We ran DFT-r2SCAN on Ni3RuSi4 in Pm, #6 and found that its modulus of rigidity (G) is 108 GPa and its tensile modulus is 275 GPa. When the (1 1 0) C1b MnCoSb surface is calculated with DFT-r2SCAN, the γ_surf is 1.40 J/m2. When Pd2CuCd in P4/mmm, #123 is calculated with DFT-r2SCAN, the net magnetization is 0.00 μB/atom. We ran DFT-r2SCAN on Hf3AlC2 MAX phase in P63/mmc (wavelength: 580, thickness: 10) and found that its CIE b* is 1, its chroma C* is 1, its flat-surface absorptance averaged over the solar spectrum is 49 %, its T_vis (daylight, 10 nm thick film) is 28 %, its photon-energy span of the hyperbolic band is 0.00 eV and its absolute reflectance anisotropy between polarizations at 580 nm is 14 points.